According to PBE, trigonal Na2BaMgN2O8 in P-3, #147 has a mean electronic relative permittivity of 2.946, a long-wavelength refractive index (mean over directions) of 1.716 and a birefringence (extraordinary less ordinary index) of -0.007.
According to r2SCAN, the point defect Hf_Th (16-fold site) in PuNi3-type ThFe3 (with 16.7% hafnium) has a lattice constant a of 5.146 Å, a lattice constant c of 25.10 Å, a mean distance from the doped site to its 16 nearest neighbours of 3.071 Å and a change in volume per atom of -2.435 %.
According to PET-OMAD-S (machine-learned potential), cubic ordered Cd0.75Hg0.25Te in P-43m, #215 has a shear modulus (Hill average) of 12.40 GPa, a Young's modulus (Hill average) of 33.73 GPa, an energy of mixing from HgTe and CdTe in the F-43m structure of 2.424 meV/atom, a Poisson's ratio (Hill average) of 0.360, a longitudinal speed of sound in a polycrystal of 2.990 km/s and a transverse speed of sound in a polycrystal of 1.399 km/s.
At the MACE-MPA-0 (machine-learned potential) level, triclinic Na2ZrSe3 in P-1, #2 shows an elastic Debye temperature of 236.8 K.
According to PBEsol, the neutral point defect V_Te in hexagonal zinc telluride in P6_222, #180 (24-atom host supercell) has a mean outward shift of the defect site's first shell of neighbours of 0.022 Å and a largest shift of a host atom of 1.639 Å.
According to PBE, the neutral point defect S_Sn in cubic tin disulfide in Fd-3m, #227 (48-atom host supercell) has a computed widest gap near the Fermi level of 1.193 eV and a computed gap between filled and empty levels of 1.193 eV. Experiment gives undoped SnS2 (2H) a band gap of 2.18 eV.
According to PBE, the (10-10) surface of PbCdTe2 in R-3m (7.8 Å film) has a mean distance to the nearest neighbour of 2.917 Å, a distance between the film's outermost nuclei of 7.838 Å and a shortest distance between two atoms of 2.792 Å.
At the PBEsol level, La2TaNbO8 in P2 shows a mean electronic relative permittivity of 4.888 and a long-wavelength refractive index (mean over directions) of 2.211.
At the WC level, B substituting for C in Nb2CAs MAX phase in P63/mmc (25% B) shows a density of states within about 0.4 eV of the Fermi level of 0.320 states/eV per atom.
At the HSE06@PBE level, the (010) surface of Al2O3 in Pnnm (14.6 Å film) shows an ionization energy of 8.8 eV.
According to r²SCAN+D3(BJ)-ATM, antifluorite rubidium selenide (110) (film 5.7 angstroms in thickness) has an ionization energy of 3.2 eV.
At the HSE06 level, tetragonal ordered Zr0.5Ti0.5O2 (100) in I-4m2, #119 (film 3.9 angstroms in thickness) shows an ionization energy of 8.2 eV.
At the PBE level, the point defect Sb_S (site 5 of 6) in monoclinic WMoS3Se in Cm, #8 (with 16.7% antimony) (remark: doubtful) shows a net spin moment of the cell of 0.146 μB and a largest spin moment on one atom of 0.048 μB.
According to PBEsol, orthorhombic ordered InSe0.5S0.5 in Pmn2_1, #31 has a hole mass (harmonic mean over directions) of 0.597 m_e.
At the PBEsol level, the neutral point defect V_Si (site 2 of 5) in trigonal SnSi5C6 in P3m1, #156 (48-atom cell, chemical potentials of the pure elements) (remark: doubtful: the cell isn't fully relaxed) shows a formation energy of 7.0 eV.
At the PBEsol level, orthorhombic InGaAsSb in Pmn2_1, #31 shows a formation energy of -0.1 eV per atom.